Calculated properties

Compound, Space group, Functional, Strongest IR peak position [1/cm], Band strength A of the most intense IR absorption [km/mol], Total infrared intensity [km/mol], Highest longitudinal-optic (LO) polar mode frequency [1/cm]
orthorhombic Na2CoCl4, Pnma, r2SCAN+U and HSE06, 291, 114, 816, 343